Calculated properties

r²SCAN gives a (01-15) slab of Ni2Zr2Sc (space group R-3, No. 148) (no spin) (remark: perhaps lowered by a distortion) a surface energy per unit area of 1.71 J/m^2.
r²SCAN predicts that a (10-11) slab of Rh3Ga5GeO14 (space group R3, No. 146) (remark: may be polar) has a surface energy per unit area of 1.42 J/m^2.
r2SCAN+rVV10 predicts that a (130) slab of fluorosulfonyl azide (space group Cc, No. 9) has a surface energy per unit area of 0.14 J/m^2.
r²SCAN predicts that the (105) surface of Cs2Cu6S5 (space group I4/mmm) (remark: perhaps lowered by a distortion) has a surface energy per unit area of 0.29 J/m^2.
r²SCAN gives the (101) surface of Ti3W3Re3Pd (space group P4/mmm) a surface energy per unit area of 3.15 J/m^2.
r2SCAN+rVV10 predicts that a (10-14) slab of Mg4Se3S (space group P-6m2, No. 187) has a surface energy per unit area of 0.80 J/m^2.
r²SCAN gives the (001) surface of Sr29Ac2O32 (space group C2/m) a surface energy per unit area of 0.59 J/m^2.
r²SCAN predicts that a (301) slab of Sn2Cu3La3Se2 (space group I213, No. 199) (remark: perhaps lowered by a distortion) has a surface energy per unit area of 0.82 J/m^2.
r2SCAN+rVV10 gives a (221) slab of BiSn2Sr (space group P4/mmm, No. 123) a surface energy per unit area of 0.56 J/m^2.
r²SCAN gives the (101) surface of ErRh3Si2 (space group Imma) a surface energy per unit area of 1.92 J/m^2.
r²SCAN gives a (100) slab of Fe2ScTbSi4 (space group P21/m, No. 11) (no spin) a surface energy per unit area of 1.40 J/m^2.
r²SCAN predicts that a (1-10) slab of Au7Cu11Si2 (space group P1, No. 1) has a surface energy per unit area of 1.21 J/m^2.
r2SCAN+rVV10 predicts that a (13-1) slab of Ba4As2Te (space group Cc, No. 9) (remark: may be polar) has a surface energy per unit area of 0.66 J/m^2.
r²SCAN gives the (21-31) surface of YCo3B2 (space group P6/mmm) a surface energy per unit area of 2.54 J/m^2.
r2SCAN+rVV10 predicts that a (10-14) slab of CaSrTeSe (space group R3m, No. 160) has a surface energy per unit area of 0.47 J/m^2.
r²SCAN predicts that a (0001) slab of Hf5Si3B (space group P63/mcm, No. 193) has a surface energy per unit area of 2.19 J/m^2.